Calculated properties

At the r2SCAN level, the (010) surface of HfTiO4 in P2/c (ending in 2 O over Ti, from the bulk band edges) shows an ionization potential of 7.79 eV.